DFT results

## Ag2 Be1 Ge1 Se1 Te3 [P1], with the lattice vectors of BeAg2SnTe3Se
r2SCAN results
remark: without LO-TO splitting
top zone-centre optical mode: 411 cm-1